DFT results

With PBE, we obtain for V substituting for W in Hf2Nb3WN6 (space group P3m1) (1 in 4) a lattice constant a of 3.008 angstrom, a c lattice constant of 16.71 angstrom, an avg. dopant–NN distance (6 neighbors) of 2.176 angstrom and a relative change in mean atomic volume of -0.578 %.
With r2SCAN, we obtain for Ge substituting for Si (next to 1 Mo, 6 Si, 4 Ti and 1 W) in Ti2WMoSi4 (space group Pmm2) (under +1.5% of biaxial strain in the (001) plane (on the ordered crystal's own axes), 12.5% Ge) a density of states within about 0.4 eV of the Fermi energy of 0.398 states/eV per atom.
With PBE, we obtain for Se substituting for Cl in Cs2AgInCl6 double perovskite (space group Fm-3m) (16.7% Se) an avg. dopant–NN distance (2 neighbors) of 2.619 angstrom.
Calculations on N-site S (S_N) in Zr₂CN (space group Pmmm, #47) (+3% biaxial strain in the (100) plane (cubic {110}), 1 in 8 substituted) with PBEsol yield a lattice constant a of 3.254 angstrom, a b-axis lattice constant of 3.358 angstrom, a c lattice constant of 4.751 angstrom, an avg. dopant–NN distance (6 neighbors) of 2.505 angstrom and a relative change in mean atomic volume of 1.291 %.
Calculations on ordered Hf₀.₂₅Zr₀.₇₅O₂ (space group P1, #1) with revPBE (remark: doubtful) yield a harmonic mean of the directional hole effective masses of 2.362 m_e.
Calculations on a neutral Sn vacancy (site 6 of 6) in Sn3GeO8 (space group Pmm2) (24-atom cell) with PBE yield a total spin magnetic moment of the cell of 4 Bohr magnetons and a max. atomic spin moment m_s of 0.623 Bohr magnetons.
Calculations on ordered Hf₀.₅Ti₀.₅Te₂ (space group P-3m1, #164) with PBE+D3(BJ) yield a lattice constant a of 3.793 angstrom and a c lattice constant of 12.93 angstrom.
Calculations on TiSiCO6 (space group P2) with PBE yield a volume of 13.7 Å3/atom.
Calculations on a (11-20)-oriented surface of WC-type tantalum carbide (film thickness 6.0 Å) with PBEsol yield a mean nearest-neighbour (NN) spacing of 2.107 angstrom, a slab thickness d between the centres of the outermost atoms of 4.318 angstrom and a shortest interatomic distance d_min of 2.035 angstrom.
Calculations on a neutral Te-on-P antisite in a sheet of TiZrPTe2 (35-atom cell, from the pure elements) with PBEsol yield a defect formation energy of 1.30 eV.
Calculations on yttrium tantalate (YTaO₄) (space group P2₁, #4) with PBE yield a m_e* of 1.42 m_e.
With PBE, we obtain for SrPbZrTiO₆ (space group I-4, #82) (remark: doubtful: the cell and its end members may not have kept one structure) a mixing enthalpy with respect to I4/m Sr₂ZrTiO₆ and I4/m Pb₂ZrTiO₆ of -0.873 meV per atom.
Calculations on a (11-20)-oriented surface of ordered Mg₀.₅Zn₀.₅Se (space group P3m1, #156) (film thickness 6.2 Å) with PBEsol yield a CBM depth below vacuum of 3.59 eV.
Calculations on the (001) surface of LiI (space group Fm-3m) (5.9 Å film) with PBEsol yield a valence band maximum below the vacuum level of 6.13 eV. Measurements on LiI (Fm-3m) find an ionisation energy of 7.3 eV (photoemission threshold).
With PBEsol+D3(BJ), we obtain for Li-site Cd (Cd_Li) in LiAgIn₂Te₄ (space group I-4, #82) (1/4 substitution) (remark: doubtful: it includes the strain energy of another functional's geometry) a substitutional energy of 1.87 eV.
With PBE, we obtain for ordered Ba₀.₅Ca₀.₅F₂ (space group R-3m, #166) a volume of 17.2 Å3/atom.